We ran r²SCAN+U on LiBaMnO3 (space group Cmcm, No. 63) and found that its mh* along c is 3.5 m_0, its hole mass along the a-axis is 8.4 m_0 and its effective mass of holes in the b direction is 14 m_0.
When BaCaHgSb2 (space group Cmc2_1, No. 36) is calculated with r²SCAN+rVV10, the hole mass along the a-axis is 0.15 m_0, the effective mass of holes in the b direction is 0.38 m_0 and the mh* along c is 0.48 m_0.
We ran r²SCAN on InNbF6 (space group R-3m, No. 166) and found that its mh (∥ ab) is 1.9 m_0 and its mh* along c is 3.3 m_0.
When Be2SnGeAs4 (space group I-4, No. 82) is calculated with r²SCAN, the mh (∥ ab) is 0.28 m_0 and the mh* along c is 0.36 m_0.
When C12H10Cl2N4Zn (space group C2/c, No. 15) is calculated with r²SCAN+rVV10, the hole mass along the a-axis is 2.6 m_0 and the effective mass of holes in the b direction is 5.2 m_0.
When C15H15FN2OS (space group Cc, No. 9) is calculated with r²SCAN+rVV10, the hole effective mass at 3° from the c* axis is 1.2 m_0 and the hole mass 3° off the a-axis is 2.2 m_0.
We ran r²SCAN+rVV10 on AgAsP2Se6 (space group R-3, No. 148) and found that its mh (∥ ab) is 1.7 m_0 and its mh* along c is 1.2 m_0.
When Cs2Pa(BO3)2 (space group R-3m, No. 166) is calculated with r²SCAN, the mh* along c is 35 m_0.